Calculated properties

monoclinic Hf2Zr2Os2PdPtSb4 (130) (C2) by DFT-r2SCAN (remark: may be polar) → surface energy 1.81 J m-2
tetragonal Li5Sn2Bi (P4/mmm) by r²SCAN+rVV10 → G 20 GPa, Young modulus 51 GPa